Compound, Space group, Theory, Theoretical density [g/cm^3], Energy relative to competing phases [meV atom⁻¹], Cohesive energy (E_coh) [eV atom⁻¹]
Sr₃VO₆, Cmc2₁, r2SCAN meta-GGA, 4.08, 79, 5.58